Simulation summary

formula; system; functional; remark; result
reactant complex of the gas-phase reaction MoCp2 + SiH3OH → MoH(OSiH3)Cp2; "triplet; second reactant: a molecular model of a lone silanol, in its smallest model; surface modeled: silica"; ωB97X-D3(BJ); -; "distance between the H and O atoms whose bond is broken in the reaction 0.97 Å; Mayer bond order (MBO) of the H–O bond cleaved during the reaction 0.89; Mo-H internuclear distance for the bond formed in going from reactants to products 2.69 Å; Mayer bond order of the Mo–H bond formed in the reaction 0.05; Mo-O internuclear distance for the bond formed in going from reactants to products 3.63 Å; Mayer bond order of the Mo–O bond formed in the reaction 0.00"
transition state of the gas-phase reaction RuO4 + Si(OH)2(OSiH3)2 → RuO3(OSi(OH)(OSiH3)2)(OH); "singlet path; second reactant: a molecular model of a geminal silanol; surface modeled: silica"; ωB97X-D3(BJ); -; "bond-breaking H···O distance 1.33 Å; H–O Mayer BO (bond being broken) 0.29; bond-forming Ru···O distance 2.21 Å; MBO of the forming Ru–O bond 0.50; bond-forming H···O distance 1.11 Å; MBO of the forming H–O bond 0.63"
gas-phase addition of CH₃OH to MoOCl₄ to form Mo(CH₃O)(OH)Cl₄; -; ωB97X-D3(BJ); -; "r_H–O (broken bond, product geometry) 4.13 Å; H-O Mayer BO (cleaved bond, product) 0.00; length of the newly formed Mo–O bond in the product 1.79 Å; Mo–O Mayer bond order in the product (new bond) 1.21; length of the newly formed H–O bond in the product 0.97 Å; H–O Mayer bond order in the product (new bond) 0.93"
reactant complex of the gas-phase reaction Al(CH3CH(CH3)O)(CH3)2 + SiF(OH)(OSiH3)2 → Al(OSiF(OSiH3)2)(CH3)2 + CH3CH(CH3)OH; "singlet; second reactant: a molecular model of a silanol beside a fluoride; surface modeled: silica"; ωB97X-D3(BJ); -; "H-O internuclear distance for the bond formed in going from reactants to products 1.62 Å; Mayer bond order of the H–O bond formed in the reaction 0.14"
reactant complex (MoO₂Br₂ + Si(OH)(NH₂)₃ → MoO(OSi(NH₂)₃)(OH)Br₂, gas phase); "singlet; second reactant: a molecular model of a silanol on nitride; surface modeled: silicon nitride"; ωB97X-D3(BJ); -; "distance between the H and O atoms whose bond is broken in the reaction 0.97 Å; Mayer bond order (MBO) of the H–O bond cleaved during the reaction 0.92; Mo-O internuclear distance for the bond formed in going from reactants to products 3.82 Å; Mayer bond order of the Mo–O bond formed in the reaction 0.00; H-O internuclear distance for the bond formed in going from reactants to products 2.04 Å; Mayer bond order of the H–O bond formed in the reaction 0.03"
pre-reaction complex of the gas-phase addition MoO₂Cl₂ + CH₃OH → MoO(CH₃O)(OH)Cl₂; 2S+1 = 1; ωB97X-D3(BJ); -; "distance between the H and O atoms whose bond is broken in the reaction 0.97 Å; Mayer bond order (MBO) of the H–O bond cleaved during the reaction 0.94; Mo-O internuclear distance for the bond formed in going from reactants to products 2.41 Å; Mayer bond order of the Mo–O bond formed in the reaction 0.24; H-O internuclear distance for the bond formed in going from reactants to products 3.20 Å; Mayer bond order of the H–O bond formed in the reaction 0.00"
gas-phase encounter complex of Si(OCH₃)₃(CH₂CH₂CH₃) and HOSiH₂OSiH₂OH leading to Si(OCH₃)₂(CH₂CH₂CH₃)(OSiH₂OSiH₂OH) and CH₃OH; "singlet; second reactant: a molecular model of a pair of neighbouring silanols; surface modeled: silica"; ωB97X-D3(BJ); -; "H-O internuclear distance for the bond formed in going from reactants to products 1.80 Å; Mayer bond order of the H–O bond formed in the reaction 0.04"
transition state of the gas-phase reaction MoO2Br2 + Si(OH)2(OSiH3)2 → MoO(OSi(OH)(OSiH3)2)(OH)Br2; "singlet path; second reactant: a molecular model of a geminal silanol; surface modeled: silica"; ωB97X-D3(BJ); -; "bond-breaking H···O distance 1.27 Å; H–O Mayer BO (bond being broken) 0.35; bond-forming Mo···O distance 2.10 Å; MBO of the forming Mo–O bond 0.56; bond-forming H···O distance 1.17 Å; MBO of the forming H–O bond 0.53"
reactant complex of the gas-phase protolysis Rh(acac)(cod) + N2H4 → Rh(NH2NH)(cod) + Hacac; "singlet; Hacac: acetylacetone (enol), acac: acetylacetonate, cod: 1,5-cyclooctadiene"; ωB97X-D3(BJ); -; "H-O internuclear distance for the bond formed in going from reactants to products 2.33 Å; Mayer bond order of the H–O bond formed in the reaction 0.00"
transition state of the gas-phase protolysis Ir(acac)(CO)2 + N2H4 → Ir(NH2NH)(CO)2 + Hacac; "singlet path; Hacac: acetylacetone (enol), acac: acetylacetonate"; ωB97X-D3(BJ); -; "bond-forming H···O distance 0.99 Å; MBO of the forming H–O bond 0.82"
the transition state of the gas-phase reaction Ru(chd)(CO)2 + C6H5OH → RuH(OC6H5)(chd)(CO)2; "singlet path; second reactant: a molecular model of a phenolic hydroxyl; surface modeled: an oxidised carbon mask, or a resist; chd: 1,3-cyclohexadiene"; ωB97X-D3(BJ); -; "bond-breaking H···O distance 1.51 Å; H–O Mayer BO (bond being broken) 0.22; bond-forming Ru···H distance 1.61 Å; MBO of the forming Ru–H bond 0.61; bond-forming Ru···O distance 2.18 Å; MBO of the forming Ru–O bond 0.46"
the transition state of the gas-phase silylation Cu(P(CH3)3)(acac) + SiH4 → Cu(P(CH3)3)(SiH3) + Hacac; "singlet path; Hacac: acetylacetone (enol), acac: acetylacetonate"; ωB97X-D3(BJ); -; "bond-forming H···O distance 1.27 Å; MBO of the forming H–O bond 0.34"
gas-phase reaction H2O + SiF(OSiH3)3 → HF + Si(OH)(OSiH3)3; "second reactant: a molecular model of a fluoride; surface modeled: silica"; ωB97X-D3(BJ); -; "reacting H-O bond length in reactant 1 0.96 Å; Mayer bond order in reactant 1 of the H–O bond involved in the reaction 1.00; internuclear distance of the reacting Si–F bond in the second reactant 1.58 Å; MBO of the reacting Si–F bond in reactant 2 1.22; q_Hirshfeld(Si) at the reaction site in reactant 2 0.63 e"
the transition state of the gas-phase reaction MoOF4 + Si(OOH)(OSiH3)3 → Mo(OOSi(OSiH3)3)(OH)F4; "singlet path; second reactant: a molecular model of a hydroperoxide; surface modeled: silica"; ωB97X-D3(BJ); another of the model's groups binds in the highest saddle, which may lie too low; "bond-breaking H···O distance 1.32 Å; H–O Mayer BO (bond being broken) 0.37; bond-forming Mo···O distance 2.20 Å; MBO of the forming Mo–O bond 0.53; bond-forming H···O distance 1.16 Å; MBO of the forming H–O bond 0.55"
gas-phase addition of H₂O to MoO₂F₂ to form MoO(OH)₂F₂; -; ωB97X-D3(BJ); -; "r_H–O (broken bond, product geometry) 2.82 Å; H-O Mayer BO (cleaved bond, product) 0.00; length of the newly formed Mo–O bond in the product 1.89 Å; Mo–O Mayer bond order in the product (new bond) 1.00; length of the newly formed H–O bond in the product 0.97 Å; H–O Mayer bond order in the product (new bond) 0.94"
reactant complex of the gas-phase protolysis Ir(acac)(cod) + HCl → Ir(cod)Cl + Hacac; "singlet; Hacac: acetylacetone (enol), acac: acetylacetonate, cod: 1,5-cyclooctadiene"; ωB97X-D3(BJ); -; "H-O internuclear distance for the bond formed in going from reactants to products 2.70 Å; Mayer bond order of the H–O bond formed in the reaction 0.00"
activated complex in the gas-phase reaction between CH₃CH₂OH and Si(CH₃)(OSiH₃)₃ yielding CH₄ and Si(OSiH₃)₃(OCH₂CH₃); "singlet path; second reactant: a molecular model of a methyl; surface modeled: a low-k organosilicate"; ωB97X-D3(BJ); -; "bond-breaking H···O distance 1.26 Å; H–O Mayer BO (bond being broken) 0.33; bond-breaking Si···C distance 2.15 Å; Si–C Mayer BO (bond being broken) 0.65; bond-forming H···C distance 1.33 Å; MBO of the forming H–C bond 0.48"
gas-phase addition of CH₃OH to MoOCl₃ to form Mo(CH₃O)(OH)Cl₃; -; ωB97X-D3(BJ); -; "r_H–O (broken bond, product geometry) 3.70 Å; H-O Mayer BO (cleaved bond, product) 0.00; length of the newly formed Mo–O bond in the product 1.78 Å; Mo–O Mayer bond order in the product (new bond) 1.14; length of the newly formed H–O bond in the product 0.97 Å; H–O Mayer bond order in the product (new bond) 0.93"
the gas-phase reaction CH3CH2OH + cyclo[CH2SiH2CH2SiH2] → CH3CH2OSiH2CH2SiH2CH3; "second reactant: a molecular model of a carbosilane ring of two Si; surface modeled: a low-k organosilicate"; ωB97X-D3(BJ); -; "reacting H-O bond length in reactant 1 0.96 Å; Mayer bond order in reactant 1 of the H–O bond involved in the reaction 0.98; internuclear distance of the reacting Si–C bond in the second reactant 1.89 Å; MBO of the reacting Si–C bond in reactant 2 1.03; q_Hirshfeld(Si) at the reaction site in reactant 2 0.34 e"
transition state of the gas-phase protolysis Pt(acac)2 + HI → Pt(acac)I + Hacac; "singlet path; Hacac: acetylacetone (enol), acac: acetylacetonate"; ωB97X-D3(BJ); -; "bond-forming H···O distance 1.01 Å; MBO of the forming H–O bond 0.78"
gas-phase reaction CH3C(O)OH + SiCl(OSiH3)3 → HCl + Si(OSiH3)3(OC(O)(CH3)); "second reactant: a molecular model of a chloride; surface modeled: silica"; ωB97X-D3(BJ); -; "reacting H-O bond length in reactant 1 0.97 Å; Mayer bond order in reactant 1 of the H–O bond involved in the reaction 0.95; internuclear distance of the reacting Si–Cl bond in the second reactant 2.06 Å; MBO of the reacting Si–Cl bond in reactant 2 1.12; q_Hirshfeld(Si) at the reaction site in reactant 2 0.57 e"
gas-phase reaction CH3C(O)OH + SiH(OSiH3)3 → H2 + Si(OSiH3)3(OC(O)(CH3)); "second reactant: a molecular model of a hydride; surface modeled: silica"; ωB97X-D3(BJ); -; "reacting H-O bond length in reactant 1 0.97 Å; Mayer bond order in reactant 1 of the H–O bond involved in the reaction 0.95; internuclear distance of the reacting Si–H bond in the second reactant 1.47 Å; MBO of the reacting Si–H bond in reactant 2 0.97; q_Hirshfeld(Si) at the reaction site in reactant 2 0.56 e"
the transition state of the gas-phase silylation Ir(acac)(CO)2 + SiH4 → Ir(SiH3)(CO)2 + Hacac; "singlet path, step 1 of 2; Hacac: acetylacetone (enol), acac: acetylacetonate"; ωB97X-D3(BJ); -; "H-O internuclear distance for the bond formed in going from reactants to products 2.47 Å; Mayer bond order of the H–O bond formed in the reaction 0.00"
the gas-phase reaction HN(CH3)2 + Si(OCH3)(OSiH3)3 → CH3OH + Si(OSiH3)3(N(CH3)2); "second reactant: a molecular model of a methoxy group; surface modeled: silica"; ωB97X-D3(BJ); -; "newly formed H–O bond distance in product 1 0.96 Å; Mayer bond order between the newly bonded H and O atoms in the first product 0.98; newly formed Si–N bond distance in product 2 1.69 Å; MBO(Si–N) for the new bond in the second product 1.21; Hirshfeld (stockholder) charge on the reaction-centre Si of the second product 0.57 e"
gas-phase reaction Hf(MeCp)2(CH3)2 + B(OH)(OSiH3)2 → Hf(OB(OSiH3)2)(MeCp)(CH3)2 + MeCpH; "second reactant: a molecular model of boron's hydroxyl; surface modeled: silica; MeCpH: 1-methylcyclopentadiene"; ωB97X-D3(BJ); -; "internuclear distance of the reacting H–O bond in the second reactant 0.96 Å; MBO of the reacting H–O bond in reactant 2 0.91"
product complex of the gas-phase reaction Al(CH3CH(CH3)O)(CH3)2 + Si(OH)(OSiH3)3 → Al(OSi(OSiH3)3)(CH3)2 + CH3CH(CH3)OH; "singlet; second reactant: a molecular model of a lone silanol; surface modeled: silica"; ωB97X-D3(BJ); -; "H-O internuclear distance for the bond formed in going from reactants to products 0.98 Å; Mayer bond order of the H–O bond formed in the reaction 0.88"
the gas-phase addition MoO2I2 + CH3OH → MoO(CH3O)(OH)I2; -; ωB97X-D3(BJ); -; "r_H–O (broken bond, product geometry) 4.15 Å; H-O Mayer BO (cleaved bond, product) 0.00; length of the newly formed Mo–O bond in the product 1.83 Å; Mo–O Mayer bond order in the product (new bond) 1.10; length of the newly formed H–O bond in the product 0.96 Å; H–O Mayer bond order in the product (new bond) 0.94"
pre-reaction complex of the gas-phase addition WO₂Cl₂ + H₂O → WO(OH)₂Cl₂; 2S+1 = 1; ωB97X-D3(BJ); -; "distance between the H and O atoms whose bond is broken in the reaction 0.97 Å; Mayer bond order (MBO) of the H–O bond cleaved during the reaction 0.96; W-O internuclear distance for the bond formed in going from reactants to products 2.39 Å; Mayer bond order of the W–O bond formed in the reaction 0.25; H-O internuclear distance for the bond formed in going from reactants to products 3.57 Å; Mayer bond order of the H–O bond formed in the reaction 0.00"
TS of the addition reaction VOCl₃(g) + CH₃OH(g) → V(CH₃O)(OH)Cl₃(g); singlet-state reaction; ωB97X-D3(BJ); -; "bond-breaking H···O distance 1.29 Å; H–O Mayer BO (bond being broken) 0.31; bond-forming V···O distance 1.97 Å; MBO of the forming V–O bond 0.73; bond-forming H···O distance 1.15 Å; MBO of the forming H–O bond 0.54"
H₂O···Si(O)(OSiH₃)₂ reactant complex on the gas-phase reaction path to Si(OH)₂(OSiH₃)₂; "singlet; second reactant: a molecular model of a silanone, which is an Si=O; surface modeled: silica"; ωB97X-D3(BJ); -; "distance between the H and O atoms whose bond is broken in the reaction 0.98 Å; Mayer bond order (MBO) of the H–O bond cleaved during the reaction 0.91; H-O internuclear distance for the bond formed in going from reactants to products 2.35 Å; Mayer bond order of the H–O bond formed in the reaction 0.03; Si-O internuclear distance for the bond formed in going from reactants to products 1.93 Å; Mayer bond order of the Si–O bond formed in the reaction 0.60"
gas-phase reaction H2O + Si(OCH3)(OSiH3)3 → Si(OH)(OSiH3)3 + CH3OH; "second reactant: a molecular model of a methoxy group; surface modeled: silica"; ωB97X-D3(BJ); -; "reacting H-O bond length in reactant 1 0.96 Å; Mayer bond order in reactant 1 of the H–O bond involved in the reaction 1.00; internuclear distance of the reacting C–O bond in the second reactant 1.42 Å; MBO of the reacting C–O bond in reactant 2 0.87; q_Hirshfeld(C) in reactant 2 -0.02 e"
the product complex of the gas-phase protolysis Ir(acac)(CO)2 + HCl → IrCl(CO)2 + Hacac; "singlet; Hacac: acetylacetone (enol), acac: acetylacetonate"; ωB97X-D3(BJ); -; "H-O internuclear distance for the bond formed in going from reactants to products 0.99 Å; Mayer bond order of the H–O bond formed in the reaction 0.91"